First-principles data

crystal  space group  system  theory  remark  result
V3MoO8  Immm  -  DFT (LDA)  -  net spin moment 0.00 μ_B/atom
ScNbN2Br2  Pmm2  sheet, 2 layers  PBE+D3(BJ)  doubtful  E_vac − E_CBM 6.85 eV
C5PbSi4  R3m  neutral v_{Si} center (site 2 of 4), 30-atom cell, from the pure elements  vdW-DF-C09  doubtful: it includes the strain energy of another functional's geometry  defect formation energy 7.10 eV
MoO6W  P4cc  Ta_{Mo} center, 1 in 4  optB88-vdW  doubtful: the moment doesn't fit the electron count, so bands are partly filled on this k-mesh  theoretical ε(lowest unoccupied) − ε(highest occupied) 0.000 eV